Calculated properties

1. monoclinic ordered In0.5Al1.5O3 in No. 12: r2SCAN ΔE_f -2.9 eV atom⁻¹
2. tetragonal Mg2AlO4 (magnesium aluminum oxide) in No. 139: r2SCAN mass density 3.374 g/cm³, average nearest-neighbor distance 1.856 angstrom, a-axis lattice constant 3.630 angstrom, cell parameter along the c axis 10.43 angstrom, average distance from the Mg site to its 9 nearest neighbors 2.398 angstrom
3. monoclinic Cs2CaCd2S4 (cesium calcium cadmium sulfide) in No. 12: PET-OMAD-S (machine-learned potential) bulk modulus K 28 GPa
4. TiVB2 in Pmc21, at 5 GPa: BEEF-vdW density of states within about 0.2 eV of the Fermi energy 0.437 states/eV per atom
5. Sb2PTe3 in Cm: r2SCAN+D3(BJ) V/N 30 Å^3/atom
6. tetragonal intermetallic Hf8FeCoZn2 in No. 139: PET-OMat-S (machine-learned potential) ΔE_f -0.2 eV atom⁻¹
7. orthorhombic ordered TiCl1.5Br1.5 in No. 38, under biaxial strain of +3% in the (010) plane: r2SCAN+D3(BJ) a-axis lattice constant 5.986 angstrom, b-axis lattice constant 10.93 angstrom, cell parameter along the c axis 6.631 angstrom, mass density 3.381 g/cm³, average nearest-neighbor distance 2.467 angstrom, minimum first-shell coordination distance d_min of Br 2.519 angstrom
8. tetragonal intermetallic TiAu4Zn3 in No. 139: SevenNet-l3i5 (machine-learned potential) highest Γ-point phonon frequency of the simulation cell 234.1 cm^-1